First-principles data

| Compound | Symmetry | Case | Method | Remark | Result |
|---|---|---|---|---|---|
| Ga-Zn-O in the amorphous phase (Ga:Zn at. ratio 1:5) | - | Zn atom (neighbours O at 1.89, 1.91 and 1.92 Å; H at 1.83 Å; nearest metal Zn at 2.69 Å; 1.83 Å from the defect) at interstitial H (charge 0; as H on metal; nearest metals Zn at 1.8 Å, Zn at 1.8 Å, Zn at 2.6 Å, Zn at 2.7 Å and Zn at 3.1 Å) | LAK on r2SCAN geometries | a learned potential made the glass; the structure isn't a minimum in HSE06; this form is never the stable one in HSE06 | spin-up minus spin-down s-electron count in the atomic PAW sphere -0.007 electrons; l = 1 projected spin population in the atom's PAW augmentation sphere 0.008 electrons; on-site d spin population (PAW sphere) 0.040 electrons |
| beta-Si3N4 | - | substitutional Ta on the Si site, M_tot = 0 μ_B at q = -1, M_tot = 1 μ_B at q = -2 | HISS | the spin is unsure | configuration coordinate displacement ΔQ for the -1/-2 transition 1.76 amu^½ Å; max. atomic displacement, -1/-2 0.17 Å |
| bare anatase TiO2(101) | - | etch step CCl4(g) → CCl3 (near the surface, with no covalent bond to it) + Cl (on 1 Ti), where the CCl3 is held as a cation (CCl4 breaking its C-Cl bond), 1.16 nm² cell | HSE06-D3(BJ)//r2SCAN+rVV10 | not checked against measurements; the saddle may be that of another motion | intrinsic activation energy (relative to the adsorbed reactant) 1.43 eV; saddle-point energy relative to the separated reactants 0.76 eV; reverse activation energy 0.16 eV; overall energy barrier (largest energy rise from any state to any later state) 1.43 eV |
| an isolated pair of neutral Mg and Kr atoms | - | lowest electronic state found, relative to the separate atoms | scalar-relativistic MP2 | not checked against measurements | interaction energy at a separation of 1.8 Å 5.706 eV; interaction energy at a separation of 2 Å 3.095 eV; interaction energy at a separation of 2.2 Å 1.793 eV; interaction energy at a separation of 2.4 Å 1.096 eV; interaction energy at a separation of 2.6 Å 0.689 eV; interaction energy at a separation of 2.8 Å 0.432 eV |
| α-cristobalite SiO2(101) slab terminated by 4.9 single Si–OH groups per nm² of surface | - | etch step (*O)3Ge(OH) + HF(g) + H2O(g) → (*O)3GeF + H2O(g) + H2O(g) (HF replacing OH, with H2O as the proton's relay; Ge in place of the reacting Si atom), computational cell spanning 1.63 nm² in the surface plane | rev-vdW-DF2//r2SCAN+rVV10 | r2SCAN+rVV10 missed its lab check on barriers; a lower path may exist | energy barrier from the adsorbed reactants to the transition state 0.72 eV; saddle-point energy relative to the separated-reactant asymptote -0.55 eV; reverse activation barrier with respect to the adsorbed final state 0.54 eV; maximum energy increase from any state to any later state along the reaction path, counting desorption 1.20 eV |
| wurtzite BeO | - | substitutional Si on the Be site, q = +2, n_def = 1 × 10²⁰ cm⁻³, no scattering by free carriers | r2SCAN + T-matrix and Boltzmann transport | this method missed its lab check on dopants that give free carriers; the defect's scattering is probably a little low | lattice thermal conductivity perpendicular to the c axis at 300 K 193 W/m·K; c-axis lattice thermal conductivity κL at 300 K 187 W/m·K |
| chromium-doped Hf0.5Zr0.5O2 in the polar Pca2_1 phase, Cr on 12.5% of cation sites with compensating V_O on 3.12% of O sites | - | unstressed, disorder represented by a single Hf14Zr14Cr4O62 quasirandom cell | LDA | not checked against measurements | a 5.173 Å; unit-cell parameter b 4.970 Å; c-axis length 4.992 Å |
| HfF4 (100) surface | - | reaction Hf* + F* + Hacac(g) → Hf(acac)* + HF(g) at a top Hf atom (originally bonded to 6 F), simulation cell with a 1.52 nm² cross-section parallel to the surface | RPBE//r2SCAN+rVV10 | not checked against measurements | energy change on ligand uptake -0.09 eV |
| twofold-coordinated N with a dangling bond (bonded to two Si) near the Si2N2O/Si(001) interface | - | 0.9 Å into the amorphous Si2N2O from interface 1, total charge 0, reaction: N-H → bare N + H in a nearby bond | HISS | one path at one site in one model; the atom ends bonded to another, not bare; the bonds that change differ from those named; not checked against measurements | reverse activation energy 2.29 eV; EFS − EIS 0.56 eV |
| gas-phase dissociation Me2SO2 → CH3SO2CH2 + H | - | parent molecule: dimethyl sulfone | PBE0-D3(BJ)//ωB97X-D3(BJ) | not checked against measurements | bond cleavage energy at 0 K 4.30 eV |
| Al3Ti(110)-Al surface carrying an atomic Br adlayer | - | 1.4 nm² of surface per periodic cell | rev-vdW-DF2 | not checked against measurements; the surface itself rearranges; at best metastable in rev-vdW-DF2; may be far too high, as forms that rebuild the surface were set aside | average formation energy per adsorbate at a coverage of 9.3 nm⁻², relative to gas-phase Br2 -1.71 eV |
| bond-scission step SiCl2N(C(CH3)(NCH(CH3)2))(CH(CH3)2)(ad) → Cl(ad) + SiClN(C(CH3)(NCH(CH3)2))(CH(CH3)2)(ad) on the Si-terminated (111) facet of NiSi2 | - | - | harmonic transition-state theory on RPBE//rev-vdW-DF2 | - | log10(kf/s⁻¹) at 200 °C 7.2; log10(kf/s⁻¹) at 300 °C 8.1; log10(kf/s⁻¹) at 400 °C 8.6; base-10 logarithm of the per-site reverse rate constant in s⁻¹ at 300 °C and unit coverages 4.5 |
| gas-phase electron-impact dissociative ionization e + TiCl(NH3) → TiCl⁺ + NH3 + 2e | - | - | CCSD(T)//ωB97X-D3(BJ) | not checked against measurements; a ground state's spin is unsure | thermodynamic threshold energy at 0 K 8.08 eV |
| the (-101) surface of monoclinic (P21/c) Hf0.5Zr0.5O2 | - | with water at a chemical potential of -1.0 eV from a free molecule's energy at 0 K, lowest termination found | r2SCAN+rVV10 | not checked against measurements | water coverage 8.6 H2O per nm² |
| In-Zn-O in the amorphous phase (In:Zn at. ratio 5:1) | - | O atom (bonded to 3 In and 1 Zn; 3.48 Å from the defect) at interstitial H (charge -1; as H on metal; nearest metals In at 1.9 Å, In at 1.9 Å, Zn at 2.8 Å, Zn at 2.9 Å and In at 3.1 Å) | HSE06 on r2SCAN geometries | such values missed their lab check; a learned potential made the glass; usually not the lowest form at this charge; includes a lasting rearrangement of the glass | ¹⁷O QCC (C_Q) -2.84 MHz |
| a free-standing (-111) film of 6 cation layers cut from monoclinic (P21/c) ZrO2 | - | bare, doped with 2 La for Zr and 1 O vacancy per 44 Å² cell, dopants in the outermost cation layer | r2SCAN on r2SCAN+rVV10 geometries | not checked against measurements | solution energy E_sol of La from hexagonal La2O3, with release of monoclinic ZrO2 -0.475 eV per La; vacuum-level offset of the doped film minus that of the undoped film (dopant-side face relative to the opposite face) -1.51 eV |
| gaseous SbI2 | - | name: antimony diiodide | CCSD(T)//ωB97X-D3(BJ) | not checked against measurements; probably a little low, as the bonds to iodine come out too short | vertical electron affinity (VEA) 1.90 eV |
| B2 YAu | Pm-3m | r2SCAN structure | r2SCAN + Boltzmann transport with a constant mean free path | not checked against measurements | transverse orbital magnetoresistance Δρ/ρ at Bλ = 100 T nm (averaged over three axes) 0.65 %; transverse orbital magnetoresistance Δρ/ρ at Bλ = 1000 T nm (averaged over three axes) 19 %; orbital Δρ/ρ (B ∥ I, three-axis average, Bℓ = 100 T nm) 0.25 %; orbital Δρ/ρ (B ∥ I, three-axis average, Bℓ = 1000 T nm) 5.0 % |
| gas-phase dissociation InMe(SMe) → InMe + SMe | - | - | r2SCAN-D4//ωB97X-D3(BJ) | not checked against measurements | bond cleavage energy at 0 K 1.69 eV |
| Ge(100)-(2×1), with one H on each dimer atom | - | - | HSE06+D3(BJ)//r2SCAN+rVV10 | a thin slab's edges, which may be those of its other face | valence band maximum relative to the vacuum level -5.07 eV; conduction band minimum relative to the vacuum level -3.34 eV |
| clean TiN(100) slab | - | C atom (bonded to 2 H, O and C) of intact adsorbed EtOH, areal coverage of 0.86 per square nanometer | RPBE ΔSCF on r2SCAN+rVV10 geometries | not checked against measurements; the hole is probably overscreened in this small cell | core-level C 1s binding-energy shift (relative to C bonded to 2 H, O and C in gaseous EtOH, after adding the adsorbate-free surface's work function) -1.86 eV |
| bare Au(111) | - | ordered monolayer of the carboxylic acid C19H38O2 (R-COOH → RCOO* + ½ H2, R = octadecyl), 5.49 molecules per nm², 2 per cell | BEEF-vdW on rev-vdW-DF2 geometries | this kind of calculation missed its lab check; such changes were mostly too negative; without the herringbone reconstruction | work function shift relative to the uncoated surface -0.74 eV |
| GaP | F-43m | Ga-site C at the (111) ISF, defect charge of +1 | HSE06 on r2SCAN geometries (VASP) | not checked against measurements; uncertain by about 0.005 eV from the potential step across the fault | dopant segregation energy at the site closest to the fault plane, taken from the side of the polar fault with the lower dopant energy, negative values meaning segregation is favored 0.016 eV; minimum segregation energy over sites near the planar fault, for the side of the polar fault on which the defect has the lower energy, negative if bound to the fault -0.030 eV |
| 2-atom Co nucleus on a Rh(111) substrate | - | lowest-energy geometry found, no chemical reaction with the support | RPBE | the same calculation in r2SCAN+rVV10 missed its lab check | Eb = [n E_adatom/slab − E_cluster/slab − (n − 1) E_slab]/n 0.17 eV; detachment energy of one atom to an isolated adatom 0.34 eV; excess energy per atom relative to the bulk metal 0.99 eV; Eb = (E_slab + n E_atom − E_cluster/slab)/n 3.36 eV |